Task: estimate the ωB97M-V//ωB97X-D3(BJ) result for gaseous (CH3)2CHNHC(CH3)NC(CH3)2 (remark: not checked against measurements).
Answer: adiabatic electron affinity 0.03 eV

Task: estimate the r2SCAN on r2SCAN+rVV10 geometries result for the adsorbed product of the step OH* + MeSO3H → O3SMe* + H2O on hydroxylated (-111) surface of monoclinic HfO2 with 2.3 terminal and 2.3 bridging OH groups per nm² (coverage 0.76 per nm²) (remark: the product may have lower forms).
Answer: shift of the vacuum level by the adsorbate (relative to the adsorbate-free surface) -0.48 eV

Q: What does r2SCAN meta-GGA give for an In atom (bonded to 5 O at 2.08 to 2.16 Å) in amorphous mixed oxide of indium, gallium and zinc in the atomic proportions 3:1:2 (defect-free, quenched sample 7) (remark: such values missed their lab check, which had only other elements; a learned potential made the glass)?
A: The quadrupole coupling C_Q of ¹¹⁵In is 205 MHz and the field-gradient asymmetry η is 0.39.

Task: estimate the PBE0-D3(BJ)//ωB97X-D3(BJ) result for the gas-phase dissociative electron attachment e⁻ + InMe2(NiPr2) → InMe2 + NiPr2⁻ (remark: not checked against measurements).
Answer: thermochemical threshold energy at 0 K 1.87 eV

Task: estimate the r2SCAN meta-GGA result for vacancy-mediated migration of Li in Ti2N (space group P4_2/mnm) (on Ti's site, paired with a vacancy of Ti) (remark: this method missed its lab check).
Answer: activation energy of diffusion at a fixed vacancy concentration 2.08 eV

Task: estimate the PBE0-D3(BJ)//ωB97X-D3(BJ) result for the gas-phase dissociative electron attachment e⁻ + MeCN → CMe⁻ + N (parent molecule: acetonitrile) (remark: not checked against measurements).
Answer: thermochemical threshold energy at 0 K 8.59 eV

Task: estimate the RPBE result for the S_Nb defect in Nb (space group Im-3m) (remark: not checked against measurements).
Answer: formation energy relative to that of S's most stable site 0.42 eV

Task: estimate the PBE0-D3(BJ)/SMD//B3LYP-D4 result for the aqueous oxidation of the Ge-H bond of Ge(GeH3)F2-H (a cluster model of germanium) by HO2⁻ (3 further explicit waters, etchant at 1 mol/L, multistep oxidation) (remark: this method missed its lab check; the change with temperature is unreliable; ωB97M-V's barriers for Ge and SiGe are far above those from measured etch rates).
Answer: log10 of the Eyring rate per bond in s⁻¹ (80 °C, 1 mol/L of etchant) -2.4